Within r2SCAN+rVV10, a surface Al atom (bonded to 6 Ru and 3 Al, and to C of the adsorbate; level with the adsorbate-free surface's top heavy atom) beside reacted CF (split into C (on Al and Ru) and F (on Al and Ru)) on bare, unpassivated (110) RuAl (coverage 1.00 per nm²) (remark: other products may be lower) is found to have a shortest Al–Ru bond length of 2.53 Å, a largest bonded Al–Ru distance of 2.61 Å, a lower end of the Al–Al bond-length range of 2.92 Å, a largest bond length d(Al–Al) of 3.01 Å and an Al(surface)-C(adsorbate) bond distance of 2.36 Å.